ScAl7N8 (Cm) / r2SCAN meta-GGA / theoretical density: 3.30 g/cm3 / energy above the convex hull of competing phases: 84 meV atom⁻¹ / cohesive energy of the solid: 5.83 eV atom⁻¹
BaBiSb (P21/m) / r2SCAN meta-GGA / theoretical density: 6.94 g/cm3 / energy above the convex hull of competing phases: -2 meV atom⁻¹ / cohesive energy of the solid: 3.13 eV atom⁻¹ / density of states at the Fermi level: 0.13 per eV per atom
epsilon-cobalt monosilicide / r2SCAN-L / theoretical density: 6.75 g/cm3 / density of states at the Fermi level: 0.16 per eV per atom [experimental value: density 6.58 g/cm³]
Ni5Hf (F-43m) / OFR2 / theoretical density: 10.95 g/cm3 / density of states at the Fermi level: 1.09 per eV per atom
Li7TaO6 (R3) / r2SCAN meta-GGA / theoretical density: 4.21 g/cm3 / energy above the convex hull of competing phases: 36 meV atom⁻¹ / cohesive energy of the solid: 4.94 eV atom⁻¹
Ba2AsCl (R-3m) / r2SCAN+rVV10 / theoretical density: 4.45 g/cm3 / energy above the convex hull of competing phases: -17 meV atom⁻¹ / cohesive energy of the solid: 4.24 eV atom⁻¹
zinc-blende BeSe (F-43m) / r2SCAN meta-GGA / theoretical density: 4.25 g/cm3 / energy above the convex hull of competing phases: -939 meV atom⁻¹ / cohesive energy of the solid: 4.10 eV atom⁻¹ [experimental value: density 4.315 g/cm³ (sphalerite), cohesive energy 725 kJ/mol (heats of formation)]
NbCrSi (P-62m) / r2SCAN meta-GGA / theoretical density: 6.52 g/cm3 / energy above the convex hull of competing phases: 29 meV atom⁻¹ / cohesive energy of the solid: 5.31 eV atom⁻¹ / density of states at the Fermi level: 0.48 per eV per atom [experimental value: density 6.6 g/cm³ (Fe2P type, direct density measurement)]